Simulation summary

compound & symmetry & functional & result \\
\hline
C$_{14}$H$_{14}$BrNO$_2$ & Cc & r2SCAN+rVV10 & minimum C–H interatomic distance 1.08 Å; minimum C–O interatomic distance 1.21 Å; C–C nearest-neighbor distance 1.39 Å; minimum C–N interatomic distance 1.39 Å; minimum C–Br interatomic distance 1.97 Å \\
Ca$_2$LaPd & Pnma & DFT (r2SCAN) & minimum La–Pd interatomic distance 2.84 Å; minimum Ca–Pd interatomic distance 3.03 Å \\
CoMn5S8 & F-43m & DFT (r2SCAN) & minimum Co–S interatomic distance 2.26 Å; minimum Mn–S interatomic distance 2.33 Å \\
NiPd$_2$Sc$_3$ & P4/mmm & DFT (r2SCAN) & minimum Sc–Ni interatomic distance 2.75 Å; minimum Sc–Pd interatomic distance 2.83 Å \\
CrH$_8$Mg$_3$ & P2$_1$2$_1$2$_1$ & DFT (r2SCAN) & minimum Cr–H interatomic distance 1.65 Å; minimum Mg–H interatomic distance 1.87 Å \\
MnO$_6$Ra$_2$Ta & I4/mmm & r2SCAN+U & minimum Mn–O interatomic distance 1.96 Å; minimum Ta–O interatomic distance 1.97 Å; minimum Ra–O interatomic distance 2.83 Å \\
CrFeTiV & P4mm & DFT (r2SCAN) & minimum V–Fe interatomic distance 2.54 Å; minimum V–Cr interatomic distance 2.55 Å; minimum Ti–Fe interatomic distance 2.62 Å \\
BeCl$_2$ & I4$_1$/acd & DFT (r2SCAN) & minimum Be–Cl interatomic distance 2.02 Å \\